{"compound": "α-cristobalite SiO2(101) with 4.9 single silanols per nm²", "system": "reaction O-Hf(NEtMe)3* + AcOH → O-Hf(NEtMe)2(OAc)* + HNEtMe (co-reactant's ligand exchange; following O-H* + Hf(NEtMe)4 → O-Hf(NEtMe)3* + HNEtMe; the grafted Hf is bonded to one O and one OH of the surface), 1.63 nm² cell", "method": "r2SCAN+rVV10", "remark": "not checked against measurements", "adsorption energy before reaction (negative if bound) [eV]": -0.88, "reaction energy ΔE, separated reactants → separated products, at the most favorable site found [eV]": -1.25}
{"compound": "the gas-phase ligand exchange Mo(N(CH3)2)4 + Al(CH3)2Cl → Mo(N(CH3)2)3Cl + Al(N(CH3)2)(CH3)2", "method": "collision-limit rate theory on ωB97M-V//ωB97X-D3(BJ)", "remark": "not checked against measurements; no saddle was found, and the real rate may be far lower", "upper bound on log10(reaction probability per collision) at 100 °C (high-pressure limit)": -0.8, "upper bound on log10(reaction probability per collision) at 200 °C (high-pressure limit)": -0.5, "upper bound on log10(reaction probability per collision) at 300 °C (high-pressure limit)": -0.4, "upper bound on log10(reaction probability per collision) at 400 °C (high-pressure limit)": -0.3}
{"compound": "bare ruthenium(0001)", "system": "reaction Ru(C6H6)(chd) → C12H13Ru* + H* (by C-H scission; Ru(C6H6)(chd) = (benzene)(1,3-cyclohexadiene)ruthenium), supercell area of 1.01 nm²", "method": "RPBE//r2SCAN+rVV10", "remark": "not checked against measurements", "E(adsorbed products) − E(separated reactants), with the surface annealed [eV]": -0.27}
{"compound": "NH2/NH-terminated β-Si3N4(0001) (6.0 NH2 nm⁻², 6.0 NH nm⁻²)", "system": "band of the antisymmetric deformation of CH3 bonded to N (mixed with the antisymmetric deformation of CH3 bonded to C; scissor of CH2 bonded to C and N; 6 modes per cell) at the reacting site after the step N-H* + Hf(NEtMe)4 → N-Hf(NEtMe)3* + HNEtMe, simulation cell of 1.5 nm²", "method": "r2SCAN+rVV10", "remark": "the product may have lower forms", "proportion of the band due to the named motion [%]": 58}